Computed values

MnFeZnAl$_3$ in I4/mmm | PBEsol+DMFT | max. long-lived d moment (PM state) 1.329 Bohr magnetons | maximum equal-time d-shell moment 2.199 Bohr magnetons | mass enhancement m*/m 2.135
Y$_6$InAgZn$_4$ in I4/mmm | vdW-DF2 | volume 25.2 Å^3/atom
KScO$_2$ in P6$_3$/mmc | HSE | calculated energy band gap 5.48 eV
Mg$_3$Ni$_2$Pd$_4$Sb$_3$ in Imm2 | MACE-MPA-0 (machine-learned potential) | transverse wave speed c$_T$ in a polycrystalline solid 1.818 km s⁻¹ | Debye temperature derived from elastic moduli 239.8 K
Pt$_6$SnPb$_5$ in R32, -2.25% (0001) biaxial strain | AM05 | DOS near E$_F$ (about ±0.4 eV) 0.461 states/eV per atom
ZnCd5S4Se2 in Cm | GGA-PBEsol | transverse wave speed c$_T$ in a polycrystalline solid 1.889 km s⁻¹ | Debye temperature derived from elastic moduli 217.1 K
Ca$_2$Cu$_3$ in P-3m1 | HISS | B$_0$ 33 GPa
A15 trivanadium silicide, -2% uniaxial deformation along [110] | r²SCAN | density 5.895 g/cm³ | average nearest-neighbor distance 2.375 Å | shortest bond length from Si to its first coordination sphere 2.600 Å | first-shell Si bond distance (max.) 2.625 Å | average strain perpendicular to the loading direction 0.794 % [measured: unstrained V3Si (A15, Pm-3n): density = 5.67 g/cm³ (fast-neutron irradiated, hydrostatic weighing)]
ScZrN$_2$ in P4/mmm, under uniaxial strain of -1.5% in the [110] direction, other dimensions fixed | GGA-PBEsol (remark: without LO-TO splitting) | highest optical phonon frequency at Γ 553 cm-1
WAlS$_4$ in Cmmm, applied [100]–[001] shear of +5.4% | optB88-vdW | lowest zone-center optical phonon frequency (negative if imaginary) -126.1 cm-1
K$_2$SCl$_6$ in C2/m | HLE17 | calculated lowest direct bandgap 2.495 eV
BaMoF$_6$ in R-3m | WC | magnetic moment per atom 0.25 μB/atom
SbRh$_3$ in Pm-3m | PBEsol+SOC | volume 14.9 Å^3/atom
ordered Si$_{0.5}$Ge$_{0.1}$Sn$_{0.4}$ in R3m | GGA-PBEsol | lowest zone-center optical phonon frequency (negative if imaginary) 37.75 cm-1
ZrWSe$_2$Te$_2$ in P3m1 | r²SCAN+rVV10 | E$_{form}$ -0.64 eV atom⁻¹
Mn$_2$PtB$_2$ in Cmmm | MACE-MPA-0 (machine-learned potential) (remark: doubtful: it relaxed to a cell whose proportions differ from the given one's by over 8%) | lowest zone-center optical phonon frequency (negative if imaginary) 133.6 cm-1